DFT results

a Ge dangling bond (backed by two Si and one Ge) with added OH near the interface of SiO2 on relaxed Si0.75Ge0.25(001) (distance from interface 1 into the Si0.75Ge0.25: 0.9 Å) was studied in HISS (remark: one site in one model; the site was built around H, so may be tight; a lower structure may be missing; not checked against measurements), where its E_B vs. free OH radical, positive if bound, constant charge 0 equals 3.93 eV, its energy released on binding a free OH radical, E_F at the VBM of Si0.75Ge0.25 equals 3.93 eV, its binding energy of OH relative to the free radical (positive = bound), Fermi energy at the Si0.75Ge0.25 gap centre equals 3.93 eV and its E_b(OH) relative to the isolated OH radical, E_b > 0 if bound, E_F = E_C of Si0.75Ge0.25 equals 3.45 eV.
Within HSE06 hybrid DFT, a Ge dangling bond (backed by two Si and one Ge) with added OH near the interface of SiO2 on relaxed Si0.25Ge0.75(001) (distance from interface 1 into the Si0.25Ge0.75: 0.9 Å) (remark: one site in one model; the site was built around H, so may be tight; a lower structure may be missing; not checked against measurements) is found to have an E_B vs. free OH radical, positive if bound, constant charge 0 of 3.87 eV, an energy released on binding a free OH radical, E_F at the VBM of Si0.25Ge0.75 of 3.87 eV, a binding energy of OH relative to the free radical (positive = bound), Fermi energy at the Si0.25Ge0.75 gap centre of 3.68 eV and an E_b(OH) relative to the isolated OH radical, E_b > 0 if bound, E_F = E_C of Si0.25Ge0.75 of 3.26 eV.